Relaxed structures from a DFT study of interstitial H near the interface of amorphous Al2O3 on bixbyite In2O3(001)

They can include metastable forms and reference structures, such as a clean host or a free molecule. Learned potentials proposed many of the starting structures, and made any amorphous part.

A periodic cell (Al44HIn48O138, net moment 1 μB), relaxed in r2SCAN:
231
Lattice="10.1571 0 0 0 10.1571 0 0 0 26.5713" pbc="T T T"
O 6.492 4.033 0.118
O 1.962 4.522 0.253
O 3.881 9.476 0.34
In 2.677 7.771 0.94
In 7.877 2.697 1.109
In 0.087 4.964 1.069
In 7.602 7.757 1.132
In 0.213 9.834 1.055
In 5.291 0.577 1.242
In 2.706 2.795 1.224
In 5.345 5.436 1.246
O 9.315 1.244 2.083
O 1.199 6.441 2.131
O 6.309 9.1 2.125
O 4.2 4.038 2.222
O 4.006 6.796 2.325
O 1.72 9.171 2.401
O 3.66 1.343 2.537
O 8.74 4.139 2.472
O 6.792 6.342 2.515
O 9.074 8.662 2.458
O 6.504 1.745 2.617
O 1.368 3.639 2.668
In 7.826 0.124 3.315
In 2.655 5.249 3.307
In 0.48 7.765 3.642
In 9.975 2.678 3.673
In 5.518 7.763 3.661
In 4.915 2.681 3.756
In 2.661 0.157 3.981
In 7.79 5.228 4.052
O 4 8.726 4.748
O 1.346 1.706 4.82
O 6.44 3.683 4.819
O 9.104 6.814 4.793
O 6.789 9.193 4.846
O 8.74 1.273 4.859
O 3.654 4.142 4.898
O 1.728 6.359 4.873
O 6.316 6.441 5.229
O 1.247 9.113 5.199
O 4.096 1.336 5.268
O 9.205 4.034 5.252
In 0.151 0.497 6.214
In 2.682 2.707 6.216
In 7.772 2.698 6.223
In 5.217 4.902 6.235
In 0.154 5.59 6.215
In 2.669 7.779 6.21
In 7.753 7.782 6.204
In 5.226 9.967 6.201
O 6.333 1.363 7.173
O 1.264 4.052 7.196
O 4.096 6.441 7.191
O 9.181 9.122 7.17
O 8.728 6.362 7.545
O 3.639 9.207 7.535
O 1.715 1.282 7.566
O 9.11 1.73 7.632
O 6.794 4.127 7.551
O 1.335 6.821 7.643
O 6.408 8.751 7.617
O 4.019 3.664 7.665
In 7.75 0.168 8.399
In 2.679 5.244 8.43
In 4.862 7.795 8.747
In 0.491 2.709 8.75
In 5.564 2.703 8.77
In 9.946 7.787 8.758
In 2.673 0.166 9.095
In 7.764 5.251 9.086
O 6.414 6.829 9.833
O 6.782 1.282 9.935
O 4.005 1.734 9.926
O 9.108 3.668 9.86
O 1.325 8.76 9.887
O 8.719 9.216 9.933
O 1.708 4.128 9.978
O 3.634 6.38 9.957
O 1.237 1.363 10.322
O 6.359 4.067 10.295
O 9.188 6.439 10.325
O 4.086 9.152 10.308
In 5.19 0.531 11.323
In 2.673 2.684 11.342
In 7.771 2.719 11.273
In 0.131 4.883 11.297
In 5.248 5.608 11.279
In 2.682 7.812 11.291
In 7.725 7.796 11.28
In 0.116 9.994 11.305
O 4.134 4.034 12.165
O 6.277 9.132 12.232
O 1.229 6.429 12.331
O 9.138 1.37 12.361
O 6.412 1.82 12.633
O 8.749 4.117 12.638
O 6.802 6.366 12.605
O 9.096 8.77 12.646
H 1.305 1.292 12.708
O 4.031 6.874 12.679
O 1.696 9.152 12.67
O 3.644 1.294 12.847
O 1.351 3.675 12.752
In 7.66 0.131 13.435
In 2.732 5.279 13.378
In 0.399 7.732 13.805
In 4.923 2.743 13.861
In 9.988 2.725 13.92
In 5.51 7.747 13.934
In 7.87 5.311 14.151
In 2.556 0.063 14.295
O 3.812 4.25 14.811
O 8.915 6.985 14.878
O 6.976 8.96 14.891
O 4.154 9.038 15.008
O 1.059 1.425 15.122
O 6.716 3.571 15.087
O 8.68 1.126 15.2
O 5.802 1.237 15.203
O 2.129 6.295 15.24
O 9.343 4.167 15.336
O 6.1 6.145 15.253
O 1.1 8.911 15.449
Al 7.252 2 15.787
Al 8.001 8.077 15.956
Al 4.779 0.133 16.093
Al 10.134 0.18 16.11
O 3.346 1.164 16.276
Al 6.032 4.742 16.261
Al 3.057 4.935 16.282
O 1.604 3.877 16.43
Al 1.917 2.092 16.742
Al 0.056 4.777 16.725
Al 1.678 7.315 16.664
O 9.134 9.065 16.936
O 4.633 4.092 17.119
O 0.12 6.51 17.203
O 7.47 4.872 17.392
O 7.064 7.598 17.36
O 0.627 1.08 17.552
O 7.306 2.057 17.554
O 2.867 6.134 17.632
O 5.583 9.89 17.585
O 1.468 8.51 18.025
O 9.768 3.937 18.322
Al 8.005 3.467 18.414
Al 7.593 6.315 18.404
Al 9.871 8.13 18.367
O 2.455 2.775 18.477
Al 4.176 3.199 18.559
Al 5.86 8.293 18.578
Al 6.519 0.808 18.715
O 4.148 8.003 18.985
Al 0.759 0.701 19.285
O 5.018 1.811 19.378
Al 1.098 3.585 19.36
Al 3.385 6.232 19.389
O 6.206 6.587 19.396
Al 2.601 8.717 19.356
O 8.903 6.947 19.452
O 6.824 9.4 19.602
O 9.748 9.527 19.622
O 6.934 3.906 19.719
O 4.289 4.566 19.655
O 2.462 0.268 19.771
O 7.723 1.442 20.035
O 0.307 2.19 20.178
O 1.884 4.862 20.278
O 2.111 7.315 20.292
Al 5.947 5.31 20.596
Al 8.239 9.831 20.663
Al 3.941 1.014 20.771
Al 6.496 2.563 20.912
O 4.297 6.267 21.213
Al 8.571 6.781 21.255
Al 3.69 4.244 21.419
O 3.109 2.477 21.513
Al 9.272 2.268 21.568
Al 1.666 6.166 21.636
O 5.546 1.22 21.731
O 7.312 5.675 21.735
O 5.451 3.942 21.785
O 7.903 8.368 21.8
O 3.748 9.497 21.772
O 9.173 0.538 22.02
O 10.056 6.116 22.002
O 7.765 2.949 22.102
Al 3.997 7.722 22.194
O 0.158 3.39 22.51
O 2.513 4.678 22.713
Al 1.839 2.857 22.817
O 1.498 0.973 22.939
O 2.404 7.355 22.856
Al 6.941 4.236 23.081
Al 2.942 10.156 23.198
Al 6.951 8.293 23.342
Al 0.012 0.078 23.398
Al 9.958 4.956 23.402
Al 5.74 1.187 23.476
O 5.226 7.742 23.49
O 0.115 8.573 23.949
O 6.91 10.021 23.978
O 4.118 0.923 24.119
O 6.173 2.732 24.161
O 8.435 4.668 24.168
O 6.127 5.393 24.165
O 7.956 7.372 24.435
Al 1.761 7.709 24.534
O 1.674 3.144 24.6
O 0.857 5.877 24.559
O 2.5 9.356 24.654
O 9.502 1.057 24.78
Al 4.838 6.365 24.885
Al 2.338 4.87 25.134
O 4.121 4.592 25.314
Al 7.493 5.791 25.262
Al 7.934 0.355 25.372
O 3.142 6.817 25.438
Al 9.456 7.77 25.389
Al 0.478 2.254 25.57
Al 5.28 3.276 25.573
Al 3.238 0.478 25.745
O 6.028 6.74 26.284
O 0.884 8.076 26.319
O 8.617 9.148 26.301
O 4.231 2.013 26.428
O 1.602 1.173 26.525
O 6.951 1.176 26.514
O 8.797 6.34 26.541
O 9.597 3.228 26.551

A periodic cell (Al44HIn48O138, net moment 1 μB), relaxed in r2SCAN:
231
Lattice="10.1571 0 0 0 10.1571 0 0 0 26.5713" pbc="T T T"
O 6.512 4.049 0.096
O 1.968 4.52 0.25
O 3.89 9.47 0.33
In 2.683 7.771 0.942
In 7.884 2.701 1.105
In 0.096 4.963 1.074
In 7.613 7.759 1.135
In 0.219 9.835 1.056
In 5.296 0.575 1.24
In 2.714 2.795 1.225
In 5.358 5.439 1.25
O 9.321 1.249 2.073
O 1.208 6.446 2.122
O 6.318 9.102 2.117
O 4.212 4.035 2.21
O 4.015 6.797 2.317
O 1.73 9.174 2.391
O 3.669 1.344 2.526
O 8.746 4.142 2.463
O 6.802 6.345 2.508
O 9.084 8.666 2.451
O 6.512 1.75 2.604
O 1.375 3.645 2.662
In 7.834 0.13 3.311
In 2.665 5.254 3.303
In 0.489 7.769 3.637
In 4.926 2.684 3.749
In 9.983 2.682 3.667
In 5.523 7.768 3.656
In 2.668 0.162 3.974
In 7.8 5.232 4.045
O 4.007 8.735 4.74
O 1.355 1.71 4.812
O 6.451 3.688 4.811
O 9.113 6.818 4.785
O 6.796 9.202 4.837
O 8.748 1.278 4.854
O 3.664 4.148 4.888
O 1.737 6.364 4.866
O 9.216 4.038 5.242
O 6.326 6.448 5.218
O 1.254 9.119 5.192
O 4.103 1.344 5.259
In 0.16 0.505 6.207
In 2.69 2.713 6.203
In 7.783 2.706 6.213
In 5.228 4.91 6.22
In 0.165 5.594 6.202
In 2.679 7.789 6.198
In 7.762 7.788 6.188
In 5.234 9.977 6.186
O 6.337 1.374 7.168
O 1.271 4.056 7.189
O 4.111 6.453 7.18
O 9.189 9.13 7.165
O 6.803 4.135 7.547
O 8.739 6.368 7.54
O 3.652 9.215 7.535
O 1.719 1.296 7.569
O 9.118 1.74 7.631
O 1.35 6.829 7.636
O 6.421 8.759 7.605
O 4.026 3.668 7.657
In 7.752 0.18 8.372
In 2.691 5.249 8.396
In 0.498 2.726 8.742
In 4.885 7.802 8.726
In 9.951 7.791 8.729
In 5.576 2.717 8.755
In 2.689 0.184 9.077
In 7.775 5.256 9.073
O 6.43 6.839 9.838
O 6.808 1.295 9.935
O 4.027 1.749 9.936
O 9.123 3.684 9.87
O 3.66 6.366 9.94
O 1.315 8.772 9.882
O 8.696 9.219 9.922
O 1.715 4.174 9.977
O 1.264 1.393 10.349
O 6.37 4.075 10.3
O 9.206 6.459 10.331
O 4.084 9.158 10.318
In 2.676 7.766 11.216
In 0.053 10.044 11.217
In 5.234 0.537 11.291
In 2.691 2.747 11.314
In 7.781 2.734 11.27
In 0.14 4.919 11.293
In 5.265 5.621 11.269
In 7.744 7.794 11.28
H 2.51 0.003 12.126
O 4.153 4.063 12.188
O 6.313 9.143 12.233
O 9.179 1.392 12.377
O 1.232 6.534 12.399
O 1.893 9.481 12.472
O 6.422 1.817 12.644
O 8.743 4.15 12.639
O 6.79 6.395 12.627
O 9.182 8.775 12.642
O 1.357 3.725 12.737
O 4.012 6.903 12.674
O 3.578 1.31 12.844
In 7.697 0.135 13.423
In 2.746 5.31 13.398
In 4.912 2.745 13.837
In 9.99 2.784 13.894
In 0.303 7.656 13.91
In 5.491 7.771 13.933
In 7.81 5.297 14.155
In 2.536 0.153 14.424
O 3.75 4.197 14.819
O 8.829 6.954 14.949
O 6.959 8.988 14.892
O 4.127 9.053 15.022
O 1.037 1.546 15.13
O 6.689 3.583 15.095
O 8.64 1.143 15.204
O 5.744 1.264 15.229
O 0.952 9.104 15.232
O 9.311 4.172 15.34
O 6.019 6.14 15.268
O 2.152 6.321 15.308
Al 7.21 2.008 15.788
Al 7.953 8.106 15.981
Al 4.763 0.131 16.12
Al 10.063 0.24 16.07
O 3.3 1.137 16.327
Al 6.02 4.743 16.286
Al 3.069 4.871 16.309
O 1.573 3.893 16.472
Al 0.002 4.739 16.749
Al 1.877 2.109 16.764
Al 1.731 7.118 16.84
O 9.129 9.067 16.929
O 4.627 4.054 17.131
O 0.111 6.463 17.238
O 7.463 4.864 17.408
O 7.042 7.592 17.376
O 0.593 1.077 17.546
O 7.279 2.05 17.555
O 5.575 9.876 17.597
O 2.893 6.032 17.709
O 1.48 8.475 17.977
O 9.741 3.912 18.346
Al 7.982 3.442 18.435
Al 7.586 6.311 18.417
Al 9.858 8.147 18.355
O 2.437 2.768 18.493
Al 4.162 3.179 18.584
Al 5.846 8.282 18.597
Al 6.507 0.797 18.724
O 4.133 7.985 18.982
Al 0.751 0.713 19.285
Al 2.589 8.706 19.35
O 4.999 1.784 19.38
Al 1.087 3.59 19.38
O 6.192 6.571 19.404
Al 3.397 6.209 19.457
O 8.896 6.959 19.451
O 6.818 9.39 19.611
O 9.754 9.525 19.611
O 6.911 3.89 19.729
O 4.289 4.537 19.687
O 2.448 0.255 19.756
O 7.717 1.437 20.024
O 0.305 2.188 20.192
O 1.877 4.864 20.287
O 2.092 7.311 20.288
Al 5.952 5.295 20.611
Al 8.239 9.825 20.666
Al 3.941 0.996 20.779
Al 6.502 2.551 20.929
O 4.294 6.27 21.216
Al 8.575 6.78 21.262
Al 3.704 4.215 21.448
O 3.111 2.46 21.52
Al 9.287 2.265 21.592
O 5.551 1.21 21.735
O 7.322 5.665 21.729
Al 1.662 6.16 21.651
O 5.46 3.934 21.807
O 7.906 8.366 21.801
O 3.74 9.494 21.766
O 9.175 0.53 22.016
O 10.055 6.11 22.006
O 7.775 2.942 22.105
Al 3.999 7.723 22.207
O 0.166 3.392 22.518
O 2.522 4.669 22.716
Al 1.842 2.85 22.83
O 1.493 0.969 22.932
O 2.403 7.353 22.855
Al 6.947 4.224 23.097
Al 2.937 10.155 23.198
Al 0.012 0.069 23.402
Al 9.955 4.954 23.414
Al 6.957 8.288 23.35
Al 5.743 1.179 23.484
O 5.231 7.746 23.488
O 0.115 8.564 23.941
O 6.917 10.018 23.977
O 4.116 0.92 24.112
O 6.177 2.727 24.159
O 8.434 4.658 24.175
O 6.131 5.396 24.154
O 7.961 7.359 24.431
Al 1.761 7.705 24.542
O 1.684 3.137 24.603
O 0.864 5.868 24.553
O 2.501 9.353 24.65
O 9.505 1.058 24.773
Al 4.842 6.356 24.89
Al 2.347 4.869 25.138
O 4.128 4.585 25.304
Al 7.488 5.78 25.276
Al 7.94 0.357 25.373
O 3.145 6.808 25.428
Al 9.455 7.765 25.39
Al 0.485 2.251 25.574
Al 5.288 3.271 25.576
Al 3.24 0.476 25.746
O 6.03 6.739 26.278
O 0.889 8.067 26.306
O 8.622 9.148 26.294
O 4.237 2.011 26.42
O 1.608 1.168 26.519
O 6.951 1.186 26.501
O 9.603 3.232 26.543
O 8.801 6.339 26.538

A periodic cell (Al44HIn48O138, net moment 1 μB), relaxed in r2SCAN:
231
Lattice="10.1571 0 0 0 10.1571 0 0 0 26.5713" pbc="T T T"
O 6.51 4.058 0.088
O 1.968 4.523 0.25
O 3.89 9.48 0.325
In 2.684 7.779 0.936
In 0.218 9.841 1.048
In 7.884 2.708 1.097
In 0.094 4.97 1.068
In 7.609 7.765 1.128
In 5.297 0.583 1.232
In 2.713 2.798 1.221
In 5.356 5.446 1.245
O 9.32 1.254 2.065
O 1.208 6.451 2.118
O 6.316 9.109 2.113
O 4.211 4.041 2.205
O 4.014 6.803 2.315
O 9.082 8.671 2.445
O 1.728 9.18 2.385
O 3.67 1.349 2.522
O 8.745 4.147 2.457
O 6.801 6.351 2.504
O 6.512 1.757 2.599
O 1.375 3.649 2.659
In 7.832 0.134 3.303
In 2.663 5.26 3.297
In 0.486 7.774 3.63
In 4.925 2.688 3.744
In 9.982 2.686 3.659
In 5.523 7.774 3.651
In 2.669 0.168 3.967
In 7.799 5.238 4.038
O 4.007 8.741 4.736
O 8.749 1.281 4.843
O 1.355 1.716 4.807
O 6.448 3.694 4.804
O 9.11 6.824 4.78
O 6.796 9.206 4.836
O 3.662 4.154 4.883
O 1.734 6.369 4.862
O 9.213 4.044 5.235
O 6.323 6.453 5.215
O 1.253 9.124 5.182
O 4.103 1.35 5.258
In 0.16 0.506 6.194
In 2.687 2.72 6.2
In 7.781 2.709 6.199
In 5.223 4.917 6.212
In 0.16 5.601 6.198
In 2.675 7.796 6.189
In 7.76 7.791 6.188
In 5.233 9.979 6.186
O 6.343 1.374 7.162
O 1.267 4.064 7.182
O 4.105 6.459 7.176
O 9.197 9.129 7.16
O 6.802 4.141 7.536
O 8.739 6.374 7.539
O 3.647 9.217 7.53
O 1.715 1.297 7.565
O 9.116 1.742 7.613
O 1.345 6.843 7.632
O 6.418 8.762 7.61
O 4.021 3.682 7.653
In 7.772 0.173 8.364
In 2.684 5.27 8.393
In 0.486 2.721 8.726
In 5.581 2.725 8.73
In 4.87 7.797 8.726
In 9.956 7.798 8.744
In 2.673 0.171 9.075
In 7.771 5.259 9.066
O 6.417 6.833 9.828
O 6.832 1.304 9.913
O 4.037 1.741 9.899
O 9.114 3.676 9.86
O 1.326 8.771 9.908
O 8.72 9.23 9.93
O 1.698 4.179 9.951
O 3.639 6.376 9.961
O 1.261 1.388 10.348
O 6.363 4.07 10.296
O 9.194 6.452 10.324
O 4.083 9.152 10.309
In 5.283 0.508 11.203
In 2.688 2.77 11.231
In 7.78 2.73 11.27
In 0.124 4.898 11.286
In 5.25 5.609 11.262
In 2.678 7.808 11.288
In 7.733 7.794 11.259
In 0.107 10.023 11.286
O 4.16 3.993 12.192
O 6.291 9.13 12.226
H 2.899 0.436 12.324
O 9.151 1.38 12.39
O 1.222 6.449 12.357
O 6.364 1.805 12.617
O 8.746 4.125 12.639
O 6.796 6.373 12.607
O 9.106 8.782 12.64
O 3.498 1.132 12.687
O 1.364 3.649 12.719
O 4.017 6.851 12.687
O 1.735 9.262 12.68
In 7.668 0.121 13.428
In 2.713 5.265 13.387
In 0.363 7.734 13.797
In 10 2.739 13.902
In 4.996 2.818 13.859
In 5.512 7.732 13.919
In 7.866 5.319 14.148
In 2.486 10.116 14.494
O 3.739 4.167 14.812
O 8.882 6.999 14.887
O 6.946 8.975 14.903
O 4.161 9.003 15.037
O 1.022 1.406 15.118
O 6.718 3.571 15.102
O 8.641 1.105 15.224
O 5.745 1.266 15.202
O 6.066 6.117 15.245
O 9.335 4.163 15.327
O 2.147 6.277 15.264
O 1.024 8.872 15.477
Al 7.223 1.988 15.798
Al 7.97 8.084 15.97
Al 4.787 0.113 16.102
Al 10.062 0.19 16.134
O 3.3 1.089 16.297
Al 6.047 4.744 16.293
Al 3.042 4.904 16.293
O 1.578 3.854 16.434
Al 0.027 4.75 16.735
Al 1.657 7.252 16.703
Al 1.892 2.078 16.756
O 9.093 9.064 16.969
O 4.63 4.08 17.116
O 0.089 6.481 17.208
O 7.481 4.86 17.406
O 7.037 7.571 17.359
O 0.602 1.071 17.562
O 7.282 2.051 17.557
O 5.592 9.88 17.586
O 2.835 6.088 17.656
O 1.454 8.481 18.029
O 9.757 3.91 18.331
Al 7.997 3.442 18.436
Al 7.597 6.308 18.416
Al 9.857 8.133 18.386
O 2.452 2.764 18.472
Al 4.174 3.191 18.567
Al 5.849 8.275 18.59
Al 6.51 0.797 18.726
O 4.134 7.982 18.971
Al 0.753 0.697 19.301
O 5.005 1.794 19.37
Al 1.097 3.581 19.364
Al 3.344 6.2 19.411
O 6.209 6.581 19.407
Al 2.596 8.705 19.358
O 8.901 6.948 19.461
O 6.814 9.391 19.611
O 9.742 9.525 19.632
O 6.917 3.9 19.721
O 4.285 4.553 19.662
O 2.456 0.259 19.762
O 7.718 1.442 20.023
O 0.311 2.188 20.188
O 1.877 4.879 20.252
O 2.103 7.318 20.307
Al 5.945 5.31 20.605
Al 8.232 9.828 20.673
Al 3.941 1.005 20.773
Al 6.5 2.561 20.921
O 4.293 6.259 21.215
Al 8.572 6.78 21.269
Al 3.705 4.234 21.43
O 3.111 2.474 21.506
Al 9.284 2.268 21.586
O 5.551 1.216 21.727
O 7.316 5.668 21.732
Al 1.664 6.161 21.652
O 5.457 3.937 21.791
O 7.901 8.367 21.803
O 3.745 9.494 21.762
O 9.169 0.537 22.02
O 10.055 6.11 22.006
O 7.773 2.949 22.098
Al 3.996 7.718 22.195
O 0.163 3.392 22.514
O 2.508 4.676 22.69
Al 1.843 2.855 22.818
O 1.497 0.971 22.923
O 2.405 7.355 22.861
Al 6.946 4.234 23.087
Al 2.939 10.152 23.193
Al 0.015 0.074 23.398
Al 9.957 4.953 23.413
Al 6.95 8.291 23.35
Al 5.741 1.184 23.476
O 5.225 7.746 23.484
O 0.113 8.568 23.938
O 6.913 10.023 23.974
O 4.116 0.924 24.106
O 6.174 2.733 24.15
O 8.433 4.662 24.171
O 6.128 5.398 24.154
O 7.957 7.362 24.429
Al 1.761 7.711 24.541
O 1.685 3.145 24.593
O 0.864 5.871 24.554
O 2.496 9.362 24.649
O 9.508 1.062 24.771
Al 4.839 6.365 24.882
Al 2.342 4.875 25.14
O 4.122 4.592 25.291
Al 7.486 5.781 25.274
Al 7.94 0.363 25.366
O 3.144 6.817 25.434
Al 9.452 7.769 25.385
Al 0.486 2.258 25.567
Al 5.286 3.282 25.564
Al 3.24 0.485 25.74
O 6.026 6.746 26.274
O 0.886 8.073 26.304
O 8.619 9.153 26.288
O 4.237 2.02 26.414
O 1.609 1.177 26.515
O 6.953 1.193 26.496
O 9.604 3.239 26.536
O 8.799 6.343 26.535

A periodic cell (Al44HIn48O138, charge -1), relaxed in r2SCAN:
231
Lattice="10.1571 0 0 0 10.1571 0 0 0 26.5713" pbc="T T T"
O 6.578 4.032 0.075
O 1.953 4.511 0.17
O 3.874 9.4 0.299
In 2.643 7.716 0.921
In 0.099 4.926 1.031
In 7.879 2.667 1.124
In 7.6 7.708 1.133
In 0.203 9.793 1.062
In 5.262 0.522 1.24
In 2.712 2.794 1.174
In 5.316 5.392 1.185
O 9.304 1.212 2.065
O 1.188 6.413 2.1
O 6.306 9.063 2.099
O 4.208 3.993 2.189
O 3.993 6.754 2.273
O 8.753 4.122 2.449
O 9.069 8.626 2.435
O 1.718 9.126 2.375
O 3.644 1.315 2.497
O 6.766 6.292 2.476
O 6.494 1.71 2.591
O 1.369 3.618 2.614
In 7.821 0.098 3.309
In 2.653 5.222 3.288
In 0.478 7.734 3.631
In 5.501 7.725 3.634
In 4.912 2.654 3.736
In 9.981 2.664 3.655
In 2.653 0.137 3.955
In 7.786 5.206 4.024
O 3.992 8.707 4.712
O 8.739 1.256 4.838
O 1.348 1.693 4.792
O 6.439 3.661 4.792
O 1.726 6.338 4.848
O 9.096 6.793 4.767
O 6.778 9.171 4.817
O 3.653 4.125 4.868
O 4.089 1.319 5.237
O 9.208 4.017 5.224
O 6.315 6.423 5.196
O 1.24 9.098 5.174
In 0.15 0.487 6.195
In 2.681 2.693 6.193
In 7.773 2.689 6.2
In 5.217 4.891 6.206
In 0.152 5.572 6.194
In 2.669 7.771 6.184
In 7.75 7.766 6.175
In 5.223 9.957 6.17
O 6.323 1.359 7.155
O 1.264 4.041 7.179
O 4.104 6.438 7.166
O 9.177 9.114 7.151
O 6.795 4.123 7.535
O 8.732 6.354 7.527
O 3.643 9.202 7.517
O 1.708 1.282 7.553
O 9.108 1.729 7.619
O 4.017 3.653 7.641
O 1.342 6.815 7.622
O 6.413 8.743 7.589
In 7.741 0.168 8.358
In 2.686 5.238 8.388
In 0.486 2.718 8.733
In 5.57 2.71 8.744
In 4.877 7.791 8.713
In 9.947 7.784 8.717
In 2.685 0.179 9.063
In 7.768 5.25 9.062
O 6.426 6.836 9.833
O 6.808 1.293 9.925
O 4.021 1.749 9.934
O 9.12 3.686 9.868
O 3.658 6.357 9.935
O 1.307 8.771 9.871
O 8.688 9.216 9.913
O 1.708 4.172 9.975
O 1.26 1.394 10.338
O 6.364 4.072 10.298
O 9.199 6.46 10.324
O 4.079 9.154 10.306
In 2.667 7.761 11.202
In 0.045 10.049 11.2
In 5.235 0.533 11.27
In 2.681 2.75 11.306
In 7.785 2.737 11.261
In 0.141 4.929 11.288
In 5.266 5.625 11.264
In 7.738 7.794 11.269
H 2.503 10.155 12.097
O 4.144 4.075 12.188
O 6.303 9.145 12.23
O 9.189 1.404 12.381
O 1.228 6.542 12.407
O 1.886 9.49 12.465
O 6.424 1.819 12.63
O 6.788 6.404 12.637
O 9.17 8.78 12.638
O 8.747 4.16 12.652
O 4.007 6.916 12.676
O 1.368 3.737 12.754
O 3.566 1.337 12.86
In 7.7 0.146 13.4
In 2.746 5.324 13.402
In 4.918 2.774 13.799
In 9.989 2.807 13.897
In 0.3 7.678 13.904
In 5.477 7.794 13.922
In 7.827 5.322 14.161
In 2.509 0.196 14.408
O 3.825 4.273 14.836
O 6.948 9.013 14.878
O 8.847 6.965 14.991
O 4.107 9.097 15.03
O 6.707 3.608 15.077
O 8.632 1.157 15.204
O 5.732 1.319 15.214
O 1.031 1.595 15.167
O 0.922 9.159 15.206
O 6.032 6.178 15.289
O 2.145 6.336 15.327
O 9.336 4.191 15.381
Al 7.213 2.034 15.775
Al 7.938 8.129 15.961
Al 4.739 0.202 16.091
Al 10.049 0.27 16.072
Al 5.991 4.742 16.252
Al 3.108 4.914 16.317
O 3.286 1.183 16.372
O 1.616 3.941 16.517
Al 1.857 2.143 16.799
Al 0.032 4.764 16.784
Al 1.78 7.143 16.86
O 9.107 9.081 16.925
O 4.633 4.053 17.166
O 0.171 6.479 17.308
O 7.447 4.881 17.388
O 7.006 7.635 17.36
O 7.301 2.091 17.545
O 5.622 9.974 17.531
O 0.558 1.106 17.567
O 3.055 6.138 17.684
O 1.46 8.537 17.929
Al 9.83 8.133 18.319
Al 7.988 3.486 18.427
O 9.754 3.951 18.399
Al 7.443 6.315 18.391
Al 5.844 8.425 18.483
O 2.397 2.797 18.554
Al 4.127 3.2 18.616
Al 6.516 0.858 18.705
O 4.163 8.195 18.941
O 5.924 6.478 19.24
Al 0.707 0.713 19.296
Al 2.558 8.746 19.292
O 4.981 1.794 19.381
Al 3.808 6.392 19.356
O 8.754 6.971 19.416
Al 1.069 3.583 19.49
O 6.812 9.412 19.572
O 9.736 9.495 19.62
O 6.876 3.896 19.706
O 4.203 4.551 19.734
O 2.401 0.264 19.767
O 7.691 1.44 20.015
O 2.161 7.245 20.106
O 0.257 2.168 20.224
O 1.805 4.716 20.62
Al 5.899 5.257 20.612
Al 8.207 9.848 20.659
Al 3.928 0.984 20.775
Al 6.491 2.546 20.922
O 4.368 6.346 21.2
Al 8.496 6.816 21.231
O 3.086 2.407 21.524
Al 3.622 4.187 21.502
Al 1.547 6.299 21.458
O 5.551 1.19 21.729
Al 9.312 2.272 21.661
O 7.26 5.699 21.667
O 5.436 3.909 21.792
O 7.844 8.392 21.786
O 3.719 9.474 21.752
O 9.988 6.154 21.937
O 9.137 0.53 22.027
O 7.781 2.968 22.08
Al 3.992 7.719 22.231
O 0.211 3.389 22.575
O 2.344 7.303 22.738
O 1.456 0.922 22.919
Al 1.89 2.792 22.921
Al 6.9 4.197 23.093
O 2.789 4.459 23.051
Al 2.906 10.132 23.175
Al 10.138 0.031 23.399
Al 9.928 4.97 23.367
Al 6.923 8.287 23.356
Al 5.708 1.157 23.482
O 5.205 7.755 23.513
O 0.09 8.521 23.906
O 6.886 10.008 23.982
O 4.077 0.896 24.094
O 6.152 2.709 24.144
O 8.404 4.662 24.12
O 6.097 5.387 24.12
O 7.942 7.34 24.401
O 0.87 5.824 24.471
Al 1.731 7.624 24.485
O 2.496 9.276 24.598
O 1.701 2.987 24.68
O 9.474 1.013 24.768
Al 4.842 6.335 24.901
Al 2.418 4.778 25.021
Al 7.468 5.754 25.26
O 3.134 6.74 25.306
Al 7.91 0.33 25.382
Al 9.432 7.741 25.375
O 4.21 4.573 25.519
Al 0.459 2.172 25.604
Al 5.33 3.205 25.625
Al 3.209 0.41 25.733
O 6.041 6.728 26.256
O 0.881 8.007 26.258
O 8.602 9.118 26.284
O 4.229 1.944 26.407
O 1.58 1.07 26.528
O 6.911 1.181 26.482
O 9.58 3.18 26.534
O 8.795 6.309 26.501
